First-principles data

Compound  Symmetry  Theory  ΔE (vs. Pca21 phase) [meV/atom]
rutile HfO2  P42/mnm  MACE-MPA-0 (machine-learned potential)  -3.73
rutile-type ZrO2  P42/mnm  rigid-ion Morse (force field)  -66.29